AlHBr2* → AlBr2* + H* on Mo(110) / r2SCAN+rVV10//rev-vdW-DF2 (remark: the same calculation in rev-vdW-DF2 missed its lab check) / activation barrier from the adsorbed reactant: 0.10 eV / energy of the transition state relative to the gas-phase reactant: -3.13 eV
RuF5* → RuF4* + F* on the Al-terminated RuAl(100) surface / optB88-vdW//rev-vdW-DF2 (remark: the same calculation in rev-vdW-DF2 missed its lab check; it probably has a faster way to split) / activation barrier from the adsorbed reactant: 0.62 eV / energy of the transition state relative to the gas-phase reactant: -8.57 eV
the reaction CH3CCHC(CH3)O* → CH3CCHCCH3* + O* on Al/Sc-terminated Al3Sc(111) / optB88-vdW//rev-vdW-DF2 (remark: the same calculation in rev-vdW-DF2 missed its lab check) / activation barrier from the adsorbed reactant: 0.55 eV
the reaction CCCCC* → CCC* + C2* on Si-terminated C54-TiSi2(111) / RPBE//rev-vdW-DF2 (remark: the surface itself rearranges; a much lower path may exist) / activation barrier from the adsorbed reactant: 1.45 eV
loss of a C atom from CNH* to the N/Ti-terminated TiN(100) surface, leaving NH* + C* / optB88-vdW//rev-vdW-DF2 (remark: the same calculation in rev-vdW-DF2 missed its lab check) / activation barrier from the adsorbed reactant: 1.45 eV
CHNH* → HCN* + H* on the Mo/N-terminated β-Mo2N(001) surface / rev-vdW-DF2 (remark: this method missed its lab check) / activation barrier from the adsorbed reactant: 1.11 eV
HCOO* → CO2* + H* on Ir(211) / optB88-vdW//rev-vdW-DF2 (remark: the same calculation in rev-vdW-DF2 missed its lab check; a much lower path may exist) / activation barrier from the adsorbed reactant: 1.16 eV
the reaction CCHCHCCHC* → CHCCHCHC* + C* on Rh(111) precovered with 6.0 O per nm², 1.01 nm² cell / optB88-vdW//rev-vdW-DF2 (remark: the same calculation in rev-vdW-DF2 missed its lab check on clean surfaces' barriers; the layer rearranges into a higher form than its reference, and a lower one may exist) / activation barrier from the adsorbed reactant: 1.44 eV / reverse activation barrier from the separately adsorbed products: 0.97 eV / energy of the transition state less that on the clean surface, both relative to the gas: 1.26 eV